Relaxed structures from a DFT study of an O vacancy near the interface of Hf0.5Zr0.5O2/SiO2 on Si(001)

They can include metastable forms and reference structures, such as a clean host or a free molecule. Learned potentials proposed many of the starting structures, and made any amorphous part.

A periodic cell (H8Hf34O259Si244Zr32), relaxed in HSE06:
577
Lattice="10.8885 10.8885 0 -10.8885 10.8885 0 1.0861 -0.355 38.0228" pbc="T T T"
O -8.064 13.564 0.147
Si -6.859 14.677 0.082
O -2.557 8.101 0.216
O 2.863 13.604 0.154
O -2.556 18.985 0.205
Si -1.418 9.258 0.27
Si 4.038 14.73 0.292
Si -1.42 20.144 0.27
Si 1.564 1.686 0.414
Si 2.027 7.045 0.371
Si -6.779 9.379 0.431
Si 4.121 9.385 0.431
Si 1.604 12.607 0.419
Si 2.013 17.931 0.378
Si -3.678 6.966 0.504
Si -3.673 17.848 0.507
Si -1.709 3.563 0.622
Si -3.361 12.67 0.587
Si 7.509 12.675 0.581
Si -1.695 14.452 0.624
Si 0.258 8.135 1.542
Si 0.25 19.024 1.55
Si 3.074 5.41 1.633
Si -8.068 10.923 1.621
Si 2.838 10.934 1.623
Si -5.229 13.671 1.59
Si 5.646 8.181 1.748
Si -2.393 10.89 1.727
Si 8.484 10.893 1.716
Si 5.677 13.66 1.665
Si 3.032 16.339 1.721
Si -2.573 5.376 1.805
Si -5.247 8.186 1.751
Si -2.566 16.262 1.806
Si 0.099 2.743 1.857
Si 0.115 13.639 1.86
Si -6.614 12.268 2.944
Si 1.589 4.143 3.024
Si -1.09 6.784 2.991
Si -9.358 9.517 3.004
Si 1.536 9.522 2.995
Si 7.04 9.56 3.05
Si 4.277 12.258 2.982
Si -1.093 17.672 3
Si -6.54 6.792 3.127
Si 4.347 6.763 3.091
Si -3.846 9.561 3.05
Si -3.978 14.978 3.127
Si 1.569 15.036 3.072
Si -1.106 1.279 3.195
Si -3.959 4.099 3.161
Si -1.092 12.169 3.196
Si -2.537 2.697 4.437
Si 0.239 5.473 4.412
Si -7.972 8.179 4.387
Si -2.473 8.153 4.368
Si 2.921 8.162 4.362
Si -5.256 10.918 4.365
Si 5.636 10.905 4.383
Si -7.95 13.619 4.358
Si -2.545 13.585 4.418
Si 2.936 13.618 4.381
Si 0.22 16.366 4.441
Si -2.476 19.043 4.371
Si -5.24 5.458 4.537
Si -10.629 10.825 4.495
Si 0.267 10.823 4.496
Si -5.241 16.339 4.519
Si -6.597 9.542 5.748
Si 4.29 9.522 5.745
Si -1.139 4.082 5.755
Si 4.256 4.07 5.79
Si -3.823 6.827 5.8
Si 1.576 6.83 5.767
Si -1.145 9.486 5.792
Si -3.905 12.243 5.769
Si 1.613 12.249 5.786
Si 6.985 12.242 5.78
Si -9.274 12.253 5.774
Si -1.16 14.968 5.76
Si 4.258 14.961 5.804
Si -3.829 17.708 5.792
Si 1.573 17.723 5.781
Si -1.148 20.375 5.796
Si 0.222 2.719 7.121
Si 2.916 5.461 7.126
Si -5.221 8.188 7.127
Si 5.666 8.178 7.128
Si -2.522 10.878 7.105
Si 8.367 10.876 7.112
Si -5.248 13.609 7.131
Si 0.213 13.607 7.122
Si 5.642 13.608 7.139
Si 2.914 16.351 7.135
Si -2.482 5.438 7.152
Si 0.215 8.145 7.156
Si -7.931 10.9 7.151
Si 2.959 10.889 7.15
Si -2.494 16.326 7.156
Si 0.211 19.037 7.164
Si -1.165 1.355 8.467
Si -3.879 4.074 8.489
Si 1.566 4.106 8.483
Si -6.588 6.806 8.482
Si -1.137 6.797 8.53
Si 4.299 6.8 8.483
Si -9.311 9.523 8.491
Si -3.857 9.54 8.495
Si 1.577 9.518 8.49
Si 7.03 9.535 8.495
Si -1.17 12.242 8.467
Si -6.57 12.26 8.518
Si 4.318 12.254 8.518
Si -3.886 14.961 8.491
Si 1.561 14.994 8.483
Si -1.142 17.685 8.531
Si 2.957 2.777 9.833
Si 0.173 10.859 9.819
Si 11.063 10.862 9.822
Si -2.537 13.588 9.849
Si 8.356 13.589 9.849
Si 2.954 13.662 9.83
Si -5.233 5.44 9.851
Si 0.216 5.433 9.881
Si 5.652 5.438 9.856
Si -7.931 8.175 9.852
Si -2.517 8.169 9.871
Si 2.958 8.172 9.852
Si 8.37 8.168 9.874
Si -5.19 10.906 9.865
Si 5.699 10.902 9.866
Si 0.213 16.322 9.882
Si 1.565 1.373 11.069
Si 1.563 12.259 11.067
Si -1.198 4.078 11.193
Si -3.897 6.809 11.213
Si 1.591 6.814 11.213
Si 6.99 6.808 11.216
Si -6.529 9.528 11.194
Si 4.359 9.526 11.194
Si -1.201 14.966 11.193
Si 1.59 17.703 11.211
Si 4.32 4.099 11.267
Si -1.178 9.532 11.257
Si 9.71 9.532 11.258
Si -3.858 12.241 11.283
Si 7.032 12.24 11.281
Si 4.32 14.988 11.26
Si 0.178 2.648 12.431
Si -7.918 10.967 12.398
Si 2.97 10.966 12.397
Si 0.176 13.535 12.43
Si -2.548 5.457 12.569
Si 2.97 5.512 12.604
Si -5.202 8.173 12.629
Si 0.224 8.168 12.572
Si 5.686 8.173 12.631
Si -2.549 16.345 12.572
Si 2.971 16.4 12.6
Si 0.224 19.056 12.573
Si -2.553 10.844 12.692
Si 8.336 10.844 12.693
Si -5.207 13.614 12.655
Si 5.681 13.614 12.651
Si 1.536 4.039 13.704
Si -9.218 9.6 13.741
Si 1.67 9.6 13.741
Si 1.535 14.927 13.7
Si -1.156 6.813 13.923
Si -6.608 12.199 13.924
Si -1.102 12.206 13.926
Si 4.28 12.2 13.921
Si 9.788 12.206 13.926
Si -1.156 17.701 13.925
Si -6.633 6.918 14.048
Si -3.875 15.007 14.027
Si 7.014 15.007 14.022
Si 4.256 6.919 14.05
Si -3.879 9.473 14.146
Si 7.01 9.473 14.146
Si 2.626 2.518 15.067
Si 0.046 5.176 15.059
Si 2.626 13.407 15.065
Si 0.047 16.063 15.058
Si 0.566 0.182 15.161
Si -2.163 2.964 15.188
Si -7.606 8.777 15.217
Si 3.283 8.778 15.217
Si -5.785 10.399 15.223
Si 5.103 10.401 15.221
Si 0.566 11.071 15.159
Si -2.163 13.851 15.191
Si -5.031 5.766 15.317
Si 5.858 5.767 15.32
Si -2.64 7.842 15.466
Si 8.249 7.843 15.468
O 1.567 1.394 15.594
O 1.567 12.282 15.592
O -1.048 4.081 15.659
O -1.046 14.968 15.66
O -3.819 6.761 15.764
O 7.07 6.762 15.767
H 0.829 5.8 16.147
H 0.83 16.686 16.146
O 3.048 3.323 16.413
O 3.046 14.213 16.41
O -2.712 13.091 16.529
O 8.175 13.092 16.526
O 0.329 10.257 16.565
H -5.504 10.825 16.623
H 5.383 10.829 16.622
O 0.33 21.146 16.567
O 5.128 5.412 16.732
O 2.507 8.671 16.69
O 5.131 16.296 16.73
O 2.508 19.558 16.69
O -1.971 8.101 16.953
O -1.97 18.991 16.954
Si 1.301 9.377 17.539
Si 1.303 20.266 17.541
O 6.482 14.449 17.917
O -4.406 14.454 17.914
Si 2.587 3.393 17.961
O -0.842 5.939 18.002
Si -3.021 13.625 18.024
Si 7.868 13.623 18.022
Si 2.586 14.282 17.959
O -0.842 16.828 18.003
O 1.072 4.005 18.085
Si 5.317 4.658 18.139
O 1.072 14.895 18.086
Si 5.318 15.545 18.138
Si -1.09 7.528 18.201
O 0.349 8.264 18.22
Si -1.089 18.417 18.202
O 0.35 19.153 18.223
O -1.66 3.502 18.498
O -1.66 14.392 18.499
O 3.829 4.214 18.633
O -8.237 12.806 18.587
O 2.65 12.806 18.584
O 3.829 15.102 18.631
Si -0.383 4.519 18.65
O -8.91 10.276 18.705
O 1.975 10.276 18.704
Si -0.382 15.408 18.651
O -3.419 12.424 19.003
O 7.475 12.417 18.997
O -4.955 5.58 19.318
O 5.932 5.581 19.321
Si -8.827 11.662 19.544
Si 2.059 11.662 19.541
O -1.855 7.774 19.638
O -1.854 18.662 19.64
O 0.554 1.259 19.921
O 0.553 12.15 19.92
O -4.244 10.119 20.011
O 6.647 10.116 20.009
O -0.17 4.756 20.226
O -0.17 15.645 20.226
Si -3.366 11.47 20.293
Si 7.524 11.468 20.29
O -1.776 11.161 20.488
O 9.113 11.161 20.492
Si -4.515 5.227 20.838
Si -4.517 16.114 20.84
O -7.959 11.508 20.892
O 2.928 11.508 20.888
Si -0.506 1.043 21.093
O -3.067 4.588 21.123
Si -0.508 11.931 21.091
O -3.068 15.476 21.122
Si -1.678 8.021 21.236
Si -1.679 18.908 21.239
Hf -4.891 8.834 21.338
Hf 5.997 8.83 21.335
O -4.53 6.703 21.529
O 6.356 6.7 21.532
O -5.606 15.082 21.488
O 5.282 15.084 21.485
O -0.502 8.974 21.612
O -0.506 19.862 21.619
O 3.262 5.793 21.728
O -3.823 12.134 21.683
O 7.063 12.136 21.676
O 3.261 16.683 21.725
Zr -1.162 4.496 21.846
Zr -1.164 15.384 21.845
O -0.854 2.433 21.922
O -6.736 8.271 21.942
O 4.152 8.268 21.949
O -0.858 13.321 21.921
O -3.023 8.599 22.046
O 7.863 8.597 22.047
O -1.553 6.62 22.097
O -1.556 17.507 22.1
O 2.858 3.182 22.218
O 1.561 7.72 22.208
O 2.856 14.072 22.213
Si 3.894 15.29 22.248
O 1.562 18.612 22.206
Si 3.895 4.401 22.253
O 0.142 0.305 22.384
Si 3.026 7.217 22.435
O 0.14 11.193 22.383
Si 3.027 18.109 22.431
O -5.456 10.286 22.632
O 5.434 10.282 22.628
Hf -7.751 11.965 22.805
Hf 3.132 11.965 22.801
O 0.396 4.813 23.195
Zr 0.696 9.256 23.165
O 0.394 15.704 23.192
Zr 0.698 20.145 23.167
O -8.295 10.003 23.322
O 2.59 10.003 23.317
Zr -3.3 6.667 23.368
Zr -3.303 17.552 23.37
Hf -4.305 11.776 23.579
Hf 6.583 11.774 23.572
O -6.004 12.84 23.621
O 4.881 12.837 23.611
O 1.592 1.851 23.769
O 1.587 12.741 23.764
O 3.846 4.626 23.908
O -4.42 5.051 23.877
O 3.845 15.513 23.904
O -4.42 15.936 23.883
Hf -0.45 1.58 23.99
O -2.032 4.906 23.978
Hf -0.454 12.469 23.987
O -2.48 12.902 24.049
O 8.411 12.898 24.046
O -2.033 15.793 23.981
O 3.348 7.234 24.105
O -5.006 7.641 24.103
O 5.881 7.637 24.109
O 3.349 18.124 24.101
Hf 1.849 3.856 24.234
Zr -6.444 9.231 24.182
Zr 4.442 9.23 24.179
Hf 1.847 14.746 24.228
O 0.583 7.859 24.726
O 0.582 18.748 24.725
Zr -0.461 6.053 24.789
O -2.166 7.474 24.838
O -0.261 10.668 24.802
O 10.634 10.668 24.804
Zr -0.462 16.941 24.788
O -2.166 18.36 24.839
O 6.238 10.192 24.949
O -4.65 10.194 24.955
Hf 5.041 16.844 25.046
Hf 5.041 5.953 25.052
O -7.177 11.24 25.141
O 3.707 11.239 25.134
Zr -3.378 14.538 25.086
Zr 7.508 14.537 25.076
O 0.117 3.09 25.319
O 0.111 13.982 25.314
O 1.386 5.508 25.508
O 1.386 16.396 25.503
O -4.314 12.607 25.58
O 6.571 12.607 25.569
Zr -6.35 13.108 25.788
Zr 4.535 13.111 25.772
O 2.707 3.038 25.961
O 2.703 13.925 25.952
O -5.303 14.939 25.995
O 5.585 14.94 25.987
Hf 2.15 7.344 26.078
O -7.186 8.793 26.089
O 3.701 8.796 26.089
Hf 2.15 18.232 26.074
O -4.188 6.3 26.385
O 6.704 6.293 26.39
O 3.759 6.067 26.58
O -2.267 9.778 26.596
O 8.627 9.776 26.591
O 3.759 16.955 26.573
O -1.101 6.024 26.665
O -1.1 16.909 26.665
Hf -2.586 7.605 26.846
Hf 8.306 7.601 26.847
Hf -0.357 10.468 26.85
Hf 10.537 10.464 26.85
Zr -4.061 10.667 26.828
Zr 6.831 10.659 26.819
O 1.468 0.8 26.938
O 1.268 9.146 26.943
O 1.461 11.692 26.931
O 1.272 20.032 26.943
O -2.901 3.774 26.974
Zr -7.86 10.492 26.982
Zr 3.022 10.496 26.978
O -2.904 14.658 26.988
O -0.943 1.49 27.134
O -0.952 12.382 27.134
Hf 0.934 2.738 27.226
Hf 0.925 13.629 27.219
O -6.174 11.802 27.415
O 4.708 11.809 27.404
O -4.368 8.831 27.635
O 6.529 8.824 27.632
Zr -4.391 4.95 27.954
Zr -4.391 15.833 27.962
O 1.898 6.897 28.12
O -0.927 7.94 28.111
O 1.895 17.783 28.114
O -0.924 18.828 28.11
O 7.273 12.056 28.236
O -0.497 3.943 28.27
O -3.616 12.056 28.254
O -0.5 14.834 28.273
O 2.25 3.781 28.408
O 2.245 14.671 28.395
Hf -2.012 13.418 28.476
Hf 8.875 13.42 28.462
O -5.971 14.565 28.528
O 4.911 14.576 28.517
Zr 3.353 5.492 28.57
O -2.865 6.195 28.609
Zr 3.355 16.38 28.563
O -2.862 17.08 28.613
Hf -0.933 5.885 28.825
Hf -0.93 16.775 28.827
O -5.685 6.424 28.918
O 5.204 6.422 28.922
O 10.619 10.349 28.942
O -0.277 10.352 28.94
O -8.112 9.719 28.96
O 2.767 9.726 28.961
Zr 0.816 8.536 29.061
Zr 0.825 19.423 29.059
Zr -5.276 12.799 29.302
Zr 5.605 12.799 29.266
O 0.907 12.775 29.444
O 0.925 1.884 29.452
Hf 5.778 8.35 29.466
Hf -5.116 8.354 29.468
O -3.597 14.368 29.503
O 7.294 14.373 29.482
O -5.48 10.485 29.723
O 5.407 10.481 29.701
O -7.141 12.408 29.984
O 3.738 12.41 29.965
O 0.178 6.952 30.199
O 0.182 17.845 30.201
Hf 2.367 2.974 30.302
O 9.255 12.778 30.344
Hf 2.352 13.865 30.284
O -1.637 12.777 30.358
O 2.899 15.998 30.448
O 2.918 5.098 30.461
O -3.512 8.227 30.465
O 7.378 8.22 30.468
Hf -7.277 10.377 30.603
Hf 3.618 10.383 30.594
Zr -0.011 11.394 30.668
Zr 10.89 11.394 30.665
O -1.343 4.676 30.828
O -1.341 15.567 30.832
O -6.468 8.493 30.982
O 4.427 8.498 30.98
O 0.883 9.377 30.975
O 0.906 20.268 30.974
O 5.845 13.411 31.33
O -5.054 13.444 31.386
Zr -2.974 14.16 31.506
Zr 7.918 14.154 31.488
O 1.986 0.873 31.692
O 1.055 3.705 31.735
O 1.965 11.762 31.68
O 1.058 14.594 31.733
Si -0.31 4.516 32.047
Si -3.174 8.436 32.026
Si 7.722 8.433 32.027
Si -0.304 15.406 32.047
O 3.504 14.282 32.147
O 3.499 3.395 32.196
O -3.806 4.962 32.175
Hf 0.272 7.879 32.229
O -3.797 15.856 32.202
Hf 0.282 18.77 32.228
O 2.402 7.231 32.337
O -1.714 7.878 32.285
O 2.406 18.122 32.346
O -1.705 18.767 32.283
O -3.417 9.984 32.397
O 7.48 9.982 32.391
O -1.008 11.024 32.385
O 9.889 11.026 32.376
Zr 2.509 5.2 32.558
Si 4.829 13.504 32.601
Zr 2.519 16.09 32.551
O 0.34 5.831 32.704
O -3.077 12.624 32.729
O 7.812 12.619 32.716
Si -6.056 13.529 32.681
O 0.348 16.721 32.703
O -7.646 9.869 32.783
O 3.218 9.861 32.769
O -4.372 7.625 32.858
O 6.528 7.628 32.868
Hf -6.818 7.976 33.044
Hf 4.062 7.977 33.035
Si -2.482 11.163 33.023
Si 8.416 11.161 33.014
O -6.612 12.04 33.035
O 4.264 12.023 32.976
O 4.748 16.87 33.047
O 4.751 5.989 33.059
Si -8.116 11.391 33.089
Si 2.753 11.383 33.071
O -1.109 3.611 33.166
Si -4.496 5.974 33.192
Si 6.394 5.982 33.209
O -1.098 14.501 33.17
O 5.431 14.215 33.938
O 0.301 8.725 34.023
O -5.482 14.236 34.042
O 0.302 19.615 34.023
O 1.93 0.799 34.398
O 1.932 11.685 34.391
O 2.437 5.254 34.508
O 2.447 16.131 34.504
O -3.692 5.864 34.604
O -2.656 10.981 34.641
O 8.259 10.976 34.634
O -3.699 16.755 34.628
Si -0.904 3.451 34.823
Si -0.879 14.343 34.825
O 3.414 7.669 34.897
O 3.426 18.541 34.904
O 0.612 2.888 35.179
O 0.642 13.788 35.174
O -1.622 7.474 35.343
O 8.789 13.411 35.342
O -1.254 4.921 35.383
O -2.062 13.404 35.354
O 3.493 13.433 35.424
O -1.245 15.81 35.382
O -1.618 18.362 35.35
Si 1.939 1.951 35.548
O 3.457 2.565 35.476
Si 2.451 6.508 35.526
Si -0.133 8.156 35.458
Si 1.968 12.845 35.533
Si 5.116 13.692 35.465
Si 2.458 17.381 35.53
Si -0.125 19.041 35.457
Si -2.397 6.073 35.572
Si 7.814 12.148 35.65
O 6.203 12.471 35.605
Si -5.796 13.733 35.608
Si -2.389 16.96 35.578
Si -3.052 12.156 35.673
O -4.651 12.537 35.694
O 0.945 7.014 35.836
O 0.951 17.895 35.822
O -0.086 9.236 36.699
O 5.443 14.69 36.713
O -0.076 20.118 36.701
O 1.834 1.227 36.994
O 2.9 5.925 36.973
O 1.885 12.146 36.992
O 2.882 16.802 36.988
O -3.018 6.008 37.069
O -3.017 16.875 37.075
H -5.047 9.602 37.245
H 5.857 9.605 37.245
O -2.672 11.669 37.153
O 8.155 11.693 37.15
H -0.147 3.632 37.313
H -0.132 14.518 37.315
O -6.771 7.889 37.98
O 4.121 7.904 37.977
